Calculated properties

formula, symmetry, system, theory, remark, result
Zn2OSe, I-42d, "(110) surface, 3.6 Å film", PBEsol, -, VBM depth below vacuum 6.2 eV
K2LaRuO6, Fm-3m, "point defect Ba_K, site fraction 1/6", LAK, -, electronic DOS in a window of about ±0.4 eV centered on the Fermi energy 0.559 states/eV per atom
Ag4Bi3SbO4S4, I4mm, -, OFR2, doubtful: it includes the strain energy of another functional's geometry, mixing enthalpy with respect to P4/nmm AgBiOS and P4/nmm AgSbOS -7.196 meV/atom
Pd2InSb, P21/c, "(001) surface, 9.2 Å film", PBEsol, -, electronic DOS in a window of about ±0.2 eV centered on the Fermi energy 0.408 states/eV per atom